crystal, space group, system, functional, result
NiSi, Pmmn, +2.4% [010] uniaxial strain, LDA, density of states within about 0.2 eV of the Fermi energy 0.262 states/eV per atom; average Fermi velocity 5.723 10⁵ m/s; E(ε) − E(0) 1.335 meV/atom; uniaxial stress σ (positive in tension) 1.891 GPa
L10 PtZn, P4/mmm, at p = 9 GPa, PBE, density of states within about 0.2 eV of the Fermi energy 0.213 states/eV per atom; average Fermi velocity 11.73 10⁵ m/s